an intermediate of the gas-phase ligand exchange WCl6 + AlI3 → WCl5I + AlClI2, singlet, with both the old and the new bonds, off the path; PBE0-D3(BJ)//ωB97X-D3(BJ) (remark: not checked against measurements); relative enthalpy ΔH at 298 K (isolated reactants taken as zero) 11.7 kJ mol⁻¹